First-principles data

## BrCl7Sc3 (space group Cm, No. 8)
r2SCAN+rVV10 results
net magnetization: 0.09 μB/atom

## BaF6NiPb (space group P3, No. 143)
HSE06 hybrid DFT results
theoretical lowest direct bandgap: 6.14 eV
theoretical energy gap including spin-orbit interaction: 5.72 eV

## Sr3Ge5 (space group Fdd2)
r2SCAN meta-GGA results
Sr 4d partial density of states at the Fermi level per eV per Sr atom: 0.16
Ge 4s partial density of states at the Fermi level per eV per Ge atom: 0.009
Ge 4p partial density of states at the Fermi level per eV per Ge atom: 0.19

## Ce6Mg23Ge (space group Fm-3m)
r2SCAN meta-GGA results
remark: metallic, and in good metals electrons carry most of the heat
ratio of bulk modulus to shear modulus: 1.75
speed of longitudinal sound waves: 4.67 km/s
shear-wave speed c_s: 2.66 km/s
average elastic wave velocity v_m: 2.95 km/s
T_D: 297 K
κ_L,min: 0.64 W m-1 K-1

## Ir3NiSi2 (space group Pmc21, No. 26)
r2SCAN meta-GGA results
Ni 3d partial density of states at the Fermi level per eV per Ni atom: 0.73
Ir 5d partial density of states at the Fermi level per eV per Ir atom: 0.65
Si 3p partial density of states at the Fermi level per eV per Si atom: 0.13

## BaB12H12 (space group P31c)
r2SCAN meta-GGA results
average Bader volume per Ba atom: 25.8 Å^3
average Bader volume per B atom: 6.6 Å^3
average Bader volume per H atom: 11.2 Å^3

## Ir3Sr2Zn9 (space group C2/c, No. 15)
r2SCAN meta-GGA results
theoretical energy gap including spin-orbit interaction: 0.00 eV

## Mg2Ni3Ge2 (space group Pmma)
r2SCAN meta-GGA results
lightness in the CIE L*a*b* color space: 78
CIELAB red-green coordinate a*: 0.00
b*: 9
C*: 9

## Ag5Br6Na (space group C2/m, No. 12)
r2SCAN+rVV10 results
d_NN(Ag–Br): 2.84 angstrom
d_NN(Na–Br): 2.91 angstrom

## La5BiAs4 (space group R-3m)
r2SCAN+rVV10 results
E_form: -1.71 eV atom⁻¹

## B3O6Tb (space group Pbcn, No. 60)
r2SCAN meta-GGA results
effective hole mass along the crystallographic c axis: 1.3 m0
m_h* along a: 3.4 m0
m_h* along b: 6.0 m0

## C10H20N6NiO8S2 (space group P-1, No. 2)
HSE06 hybrid DFT results
theoretical lowest direct bandgap: 3.76 eV
theoretical energy gap including spin-orbit interaction: 3.72 eV

## AlBi2CrO6 (space group R3, No. 146)
r2SCAN+U results
hole effective mass m_h* in the (001) plane: 2.7 m0
effective hole mass along the crystallographic c axis: 46 m0

## As2ClIPb4S6 (space group Pmn21, No. 31)
r2SCAN + spin-orbit coupling results
spin-orbit-induced spin splitting in the valence band: 0.00 meV
spin-orbit-induced spin splitting in the conduction band: 4 meV

## Cu4La7O24Sn4Sr (space group Pm, No. 6)
r2SCAN meta-GGA results
d_NN(Cu–O): 1.96 angstrom
d_NN(Sn–O): 2.03 angstrom
d_NN(La–O): 2.38 angstrom
d_NN(Sr–O): 2.46 angstrom

## LiS4ScZr (space group Imma, No. 74)
r2SCAN meta-GGA results
electron DOS mass m_de: 0.54 m0
N_c at room temperature: 1e+19 cm⁻³
E_CB2 − E_CB1: 0.08 eV
m_h*: 1.0 m0
hole density-of-states effective mass: 2.2 m0
hole effective density of states (Nv) at room temperature: 8.1e+19 cm⁻³

## Nb4RhTa4 (space group I4/mmm, No. 139)
r2SCAN meta-GGA results
bulk modulus K: 205 GPa

## B8CuDy2O16 (space group P21/c, No. 14)
r2SCAN meta-GGA results
remark: 4f levels left out
hydrostatic pressure coefficient of the energy gap: -7.6 meV/GPa
theoretical V(dE_g/dV): 0.88 eV
theoretical hydrostatic deformation potential of the lowest direct gap (dE/d ln V): 0.84 eV
bulk modulus (K): 115 GPa

## cubic Laves phase Ni2Zr
r2SCAN meta-GGA results
average Bader volume per Zr atom: 13.8 Å^3
average Bader volume per Ni atom: 13.8 Å^3

## Mn2NbPd9 (space group P4/mmm, No. 123)
r2SCAN meta-GGA results
remark: metallic, and in good metals electrons carry most of the heat
ratio of bulk modulus to shear modulus: 2.57
speed of longitudinal sound waves: 4.97 km/s
shear-wave speed c_s: 2.52 km/s
average elastic wave velocity v_m: 2.82 km/s
T_D: 340 K
κ_L,min: 0.91 W m-1 K-1

## La3Pd12Ta (space group P4/mmm, No. 123)
r2SCAN meta-GGA results
elastic tensor component C11: 209 GPa
elastic tensor component C12: 98.7 GPa
elastic tensor component C13: 100 GPa
elastic tensor component C33: 200 GPa
elastic tensor component C44: 58.1 GPa
elastic tensor component C66: 64.2 GPa

## Ba2Ag3Al5 (space group Ibam)
r2SCAN meta-GGA results
reflectivity at 450 nm: 49 %
reflectivity at 550 nm: 51 %
reflectivity at 633 nm: 60 %
reflectivity at 650 nm: 61 %

## CoMnTi (space group Imma, No. 74)
r2SCAN meta-GGA results
elastic tensor component C11: 218 GPa
elastic tensor component C12: 42.5 GPa
elastic tensor component C13: 71.4 GPa
elastic tensor component C22: 288 GPa
elastic tensor component C23: 103 GPa
elastic tensor component C33: 234 GPa

## Fe8Hf3Mo (space group R3m, No. 160)
r2SCAN meta-GGA results
size of the spin moment per molybdenum atom with spin-orbit interaction included: 0.43 Bohr magnetons
total spin moment (SOC included): 16.85 μB per formula unit

## BrGaSe (space group Pmn21, No. 31)
r2SCAN+rVV10 results
hole density-of-states effective mass: 2.7 m0
hole effective density of states (Nv) at room temperature: 1.1e+20 cm⁻³
energy offset between the first and second valence bands: 0.14 eV

## In2Ta3Se6 (space group P-6m2)
r2SCAN+rVV10 results
bare Drude plasma energy: 1.88 eV
lowest principal unscreened plasma frequency: 1.29 eV
lowest plasmon energy: 19.86 eV
solar absorptivity of the opaque material: 60 %
luminous transmittance of a 10 nm thick film: 38 %
spectral width of the hyperbolic regime: 0.00 eV

## NH4PO2F2 (space group Pnma)
r2SCAN+rVV10 results
CBM effective mass: 0.55 m0

## Rb2PmBiS4 (space group P2/m)
HSE06 hybrid DFT results
remark: 4f levels left out
theoretical lowest direct bandgap: 2.92 eV

## BaZnCm2O5 (space group I4/mcm)
r2SCAN shifted to the HSE06 gap results
refractive index perpendicular to the c axis at 589 nm: 2.17
refractive index along the c axis at 589 nm: 2.14

## PTe2Ti2 (space group R-3m, No. 166)
r2SCAN+rVV10 results
ε_1 at 633 nm: 7.8
ε″(633 nm): 18

## B4CaV (space group P6/mmm, No. 191)
r2SCAN meta-GGA results
ε_1 at 633 nm: 1.7
ε″(633 nm): 13

## Co6GaTi5 (space group Immm, No. 71)
r2SCAN meta-GGA results
saturation magnetization: 0.37 T
degree of spin polarisation at the Fermi energy: 83 %